Calculated properties

Calculations on WO$_2$(OH)$_2$(H$_2$O)$_2$ + C$_7$H$_6$O$_3$ = WO(C$_7$H$_4$O$_3$)(OH)$_2$(H$_2$O) + 2 H$_2$O (aqueous) (ligand, in any protonation state: salicylate) with ωB97M-V/SMD//B3LYP-D4 with 12 explicit outer waters plus a DLPNO-CCSD(T) correction found without them (remark: not checked against measurements, and ωB97M-V/SMD's mean absolute error on binding constants is 2.5 log units) yield a log_10 K (25 °C) of 0.8.